Computed values

| formula | symmetry | case | theory | remark | result |
|---|---|---|---|---|---|
| Si(110):H (1 H per top Si) | - | etch step (*Si)(*SiH)2SiH + HF(g) + NH3(g) → (*Si)(*SiH)2SiF + H2(g) + NH3(g) (HF replacing H, with NH3 as the proton's relay), 1.25 nm² supercell | rev-vdW-DF2//r²SCAN+rVV10 | not checked against measurements | total binding energy of the two coadsorbed reactants relative to the free molecules and surface (negative if bound) -0.86 eV; reaction energy from separated reactants to separated products -0.98 eV; reaction energy from separated reactants to adsorbed products -1.22 eV; desorption energy E_des of both gas-phase products 0.24 eV |
| C substituting for one Cu atom at a depth of 3.5 Å in Al-terminated θ-CuAl2(001) | - | off-site relaxation of C | rev-vdW-DF2 | - | Δz of C from the topmost clean-surface atoms (positive outward) -4.33 angstrom; off-centre displacement of the carbon atom 2.12 angstrom; distance from the carbon atom to its nearest aluminum neighbor 1.94 angstrom; q_Bader(C) -2.54 e; maximum displacement of the host atoms 0.54 angstrom |
| initially bare a-InGaZnO4 with 6.0 HF adsorbed per nm² | - | surface unit cell of 1.16 nm² | r²SCAN+rVV10 | a rebuilt layer, which a real surface needn't reach; one patch of a glass that a learned potential made | average Bader charge, before surface modification, on surface Ga atoms that receive 1 added F 1.90 e; mean net atomic charge (Bader) after modification, surface Ga with 1 added F neighbors 2.00 e; mean Ga–O back-bond length before modification, for back bonds that stay intact, surface Ga bonded to 1 of the added F 1.866 angstrom; mean interatomic distance along intact Ga–O back bonds in the modified surface, for surface Ga binding 1 added F 1.920 angstrom |
| monoclinic HfO2 | P21/c | Ta on Hf's site, net spin 0 μB at charge +1 and 1 μB at charge 0 | DD-r²SCAN | such values missed their lab check | PL FWHM (0 K, electron capture, initial charge +1) 0.55 eV |
| perovskite-phase SrTiO3 with 1 zinc and 2 tantalum co-substituted for titanium in every 8 formula units | - | stress-free P1 cell, most stable ordering found, pseudocubic frame with a ≤ b ≤ c | DFT-LDA | not checked against measurements; the cell is polar, so this may be a frozen ferroelectric's response; its symmetry isn't settled; omits the quantum motion that keeps real SrTiO3 non-polar; includes local shifts around the defects | ionic polarization calculated from formal charges 6.7 μC/cm2 |
| 3-atom Ir cluster on bare hexagonal La2O3(0001) | - | best structure found, including reacted configurations | DFT (PBEsol) | the same calculation in r2SCAN+rVV10 missed its lab check; may include a change of the surface itself; it reacts with the surface, and a lower structure may well be missing | Eb/n relative to isolated adatoms (positive = attractive) 1.66 eV; energy per atom relative to the bulk metal 2.87 eV; average binding energy per atom of the supported cluster, free-atom reference (positive = bound) 5.51 eV |
| SiH3OCH(CH2N(CH3)2)(CH3) adsorbed on Ni-terminated δ-Ni2Si(100) (axes b < a < c) | - | - | optB88-vdW//rev-vdW-DF2 | the same calculation in rev-vdW-DF2 missed its lab check; some starts fell apart, so it may be short-lived | surface binding energy of the adsorbate, Eb (negative if bound) -3.03 eV; formation energy w.r.t. CH4(g), NH3(g), H2O(g), SiH4(g) and H2(g) 0.70 eV |
| the reaction Ru(CH2CHCH2)2(cod)* → Ru(CH2CHCH2)(CH2CCH2)(cod)* + H* on Ru(0001) | - | cod: 1,5-cyclooctadiene | RPBE//rev-vdW-DF2 | this method puts whole depositions too far uphill; a bond is so stretched that an adsorbate may be little more than its pieces | reaction energy with each species adsorbed separately -0.76 eV |
| unmodified copper (100) | - | ordered monolayer of the phosphonic acid C11H25O3P (R-PO(OH)2 → RPO3H* + ½ H2, R = undecyl), 4.51 × 10¹⁴ molecules/cm², 2 per cell | optB88-vdW on rev-vdW-DF2 geometries | not checked against measurements | per-molecule reaction energy ΔEr (from the uncoated surface and gaseous reactant, ΔEr < 0 favorable) -3.11 eV |
| thermal ALD of NiSi on Ni/Si-terminated NiSi(111) from Ni(dmap)2, then SiCl4, then H2 | - | doses: 10 Pa for 2 s then 100 Pa for 10 s then 100 Pa for 10 s, with 5 s purges, dmap: 1-dimethylamino-2-propoxide | a mean-field microkinetic model on RPBE//rev-vdW-DF2 (worse than guessing on published processes) | this model missed its lab check; the precursor already loosens a ligand as it lands; the model has no sink for the precursor's carbon, so any that stays limits growth; saturation is unsure, as dense layers rebuild the surface; no growth of NiSi; that may be false, as this functional puts deposition too far uphill; not yet steady; deposition starts late, within 200 more cycles | net growth per cycle of nickel at a deposition temperature of 400 °C 0.0078 atoms/nm²; net growth per cycle of silicon at a deposition temperature of 400 °C 0.00 atoms/nm² |
| gas-phase reaction Cu(NMe2) → Cu + NMe2 | - | - | ωB97M(2)//PBE0-D3(BJ) | not checked against measurements | DH_298 (bond dissociation enthalpy) 199.7 kJ mol⁻¹ |
| bare TiN(100) | - | C atom (bonded to H, 2 C and Ru, and to Ti of the surface) of intact adsorbed (benzene)(1,3-cyclohexadiene)ruthenium, coverage 0.86 per nm² | r²SCAN on r²SCAN+rVV10 geometries | partly dissociated, with a bond stretched by over 18% | net Bader charge of the carbon atom in the ground state -0.28 e; final-state Bader charge of C, including the core-hole charge -1.31 e; extra electrons in the adsorbate's Bader volumes with the core hole relative to the ground state (overestimate of charge transfer) 0.75 |
| wurtzite aluminum nitride | P63mc | point defect N_{Al}, in the q = 0 charge state | r2SCAN meta-GGA | such values missed their lab check, which had only other elements | Al 2p initial-state CLS (binding-energy scale, perfect-crystal reference) of one atom at a distance of 2.3 Å from the defect centre 0.13 eV; Al 2p initial-state CLS (binding-energy scale, perfect-crystal reference) of one atom at a distance of 2.4 Å from the defect centre 0.17 eV; Al 2p core-electron binding energy shift ΔCEBE referenced to defect-free bulk (initial-state model, mean of 2 atoms at a distance of 2.7 Å from the defect centre) 0.25 eV; Al 2p core-electron binding energy shift ΔCEBE referenced to defect-free bulk (initial-state model, mean of 2 atoms at a distance of 3.1 Å from the defect centre) 0.29 eV; Al 2p core-electron binding energy shift ΔCEBE referenced to defect-free bulk (initial-state model, mean of 2 atoms at a distance of 3.2 Å from the defect centre) 0.43 eV; Al 2p initial-state CLS (binding-energy scale, perfect-crystal reference) of one atom at a distance of 3.9 Å from the defect centre -0.57 eV |
| Rh | Fm-3m | Bi on Rh's site at the top of the slip by 1/6[11-2] on (111) | RPBE on r²SCAN geometries | not checked against measurements | E_seg at the site nearest the fault plane, negative for binding -0.262 eV |
| Cl adatom on Co/Si-terminated CoSi(100) at an initial O coverage of 10.2 nm⁻² | - | 1.17 nm² surface supercell | rev-vdW-DF2 | this method missed its lab check on clean surfaces; the surface itself rearranges; the layer rearranges into a lower form than its reference; the layer has a lower arrangement that the search missed; may include a further rebuilding of the surface | surface binding energy of the adsorbate, Eb (negative if bound) -3.76 eV; adsorption energy penalty vs. the clean surface (positive = weaker binding) -0.31 eV |
| NH3 on a GaN(10-10) slab terminated by one OH per top Ga atom and one H per top N atom | - | non-dissociative adsorption, θ = 1.01 nm⁻² | RPBE-D3//r²SCAN+rVV10 | not checked against measurements | adsorption energy, negative when adsorption is favourable -0.49 eV |
| O segregated to the coincidence interface between Rh(111) and TiN(001) | - | 1 solute per 1.00 nm², 16:11 surface unit cell match, twist angle 4.3°, TiN strain 2.4% and -0.8% | DFT (PBEsol) | the same calculation in r2SCAN missed its lab check; an idealized interface, with no sites tried inside the TiN | Rice-Wang change in work of separation per solute atom, solute on the TiN fracture surface (negative if embrittling) -1.89 eV |
| a free-standing (101) film of 8 cation layers cut from tetragonal (P42/nmc) Hf0.5Zr0.5O2 | - | indexed on a 3.6 × 3.6 × 5.2 Å cell, Hf and Zr in alternate planes, in-plane lattice relaxed, with areas as cut, bare | LDA on r²SCAN+rVV10 geometries | not checked against measurements | surface energy per unit area (mean of both faces) 1.24 J/m²; energy measured from that of the bulk P21/c monoclinic structure 303.4 meV per cation; bulk energy of the parent phase with respect to monoclinic P21/c bulk 84.7 meV per cation; size of the vacuum-level shift from one face to the other 0.23 eV |
| alpha-quartz SiO2 | P3221 | B on Si's site next to Ga on Si's site, charge -1, spin 1/2, about C1 symmetry, nucleus: O with 1 B at 1.44 Å and 1 Si at 1.60 Å, 2.3 Å from the atom with the most spin | HSE06 hybrid DFT | - | ¹⁷O hyperfine coupling (Axx + Ayy + Azz)/3 -17.3 MHz; ¹⁷O anisotropic HFCC A_aniso (A∥ = A_iso + 2A_aniso) -12.6 MHz; ¹⁷O CQ -5.85 MHz; EFG asymmetry parameter η 0.17; site spin magnetisation (Voronoi-cell integration) 0.068 electrons; l = 0 projected spin population in the atom's PAW sphere 0.003 electrons |
| surface reaction CH2CHCHCH2_ads → CH2CHCHCH_ads + H_ads on single-crystal Mo(110) | - | - | harmonic transition-state theory on rev-vdW-DF2 | this method missed its lab check on barriers | log₁₀ of the forward rate constant kf (s⁻¹) at 200 °C 7.6; log₁₀ of the forward rate constant kf (s⁻¹) at 300 °C 8.6; log₁₀ of the forward rate constant kf (s⁻¹) at 400 °C 9.3; log10(k_rev/s⁻¹) at 300 °C, per site at unit coverages 4.0; log10 of the reactive uptake coefficient per gas-surface collision at T = 300 °C 0.0 |
| amorphous In-Zn-O with In:Zn = 1:5 | - | Zn atom (neighbours O at 1.96, 2.02, 2.07 and 2.29 Å; H at 1.72 Å; nearest metal Zn at 2.75 Å; 1.72 Å from the defect) at an O vacancy holding two H (charge +1; as two H on metals; the missing O was bonded to 4 Zn; nearest metals Zn at 1.8 Å, Zn at 1.9 Å, Zn at 2.3 Å, Zn at 2.4 Å and Zn at 3.1 Å) | HSE06 on r²SCAN geometries | a learned potential made the glass; the structure isn't a minimum in HSE06; the isotropic part lacks core polarization; this form is never the stable one in HSE06 | ⁶⁷Zn Fermi contact coupling constant -56.7 MHz; smallest-magnitude principal component of the zinc-67 hyperfine interaction -44.6 MHz; principal ⁶⁷Zn hyperfine coupling constant of intermediate magnitude -53.1 MHz; principal ⁶⁷Zn HFCC (largest in magnitude) -72.5 MHz |
| polar orthorhombic (Pca21) ZrO2 with Er on 6.25% of the cation sites and compensating vacancies on 1.56% of the O sites | - | (111) film at -2% biaxial strain, one quasi-random Zr30Er2O63 cell | HSE06 on r²SCAN+rVV10 geometries | not checked against measurements; 4f levels left out | calculated energy band gap (counting any defect levels) 4.79 eV |
| wurtzite AlN with 4.17% Lu on the cation sublattice | - | cell and ions relaxed to zero stress, one Al46Lu2N48 SQS cell, single ferroelectric domain | HSE06 hybrid DFT | the same calculation in r2SCAN+rVV10 missed its lab check | d33 6.2 pm/V; d31 -2.5 pm/V; d15 -2.8 pm/V; film piezoelectric modulus d33,f under substrate clamping, along c 4.54 pm/V |
| a-InGaZnO (In:Ga:Zn = 1:3:2) | - | O atom (bonded to 1 In and 2 Zn; 3.05 Å from the defect) at an O vacancy (charge +2; the missing O was bonded to 1 In, 1 Ga and 1 Zn; nearest metals Zn at 2.4 Å, In at 2.9 Å, Ga at 3.2 Å, Ga at 3.3 Å and Ga at 3.4 Å) | r2SCAN meta-GGA | such values missed their lab check; a learned potential made the glass | NQCC C_Q for ¹⁷O 4.40 MHz; EFG asymmetry parameter η 0.77 |